[r2SCAN meta-GGA] Nb8Ru3IrCo12 (R-3m) (remark: doubtful: the cell and its end members may not have kept one structure): energy of mixing from Nb2IrCo3 and Nb2RuCo3 in the R-3m structure = 0.791 meV/atom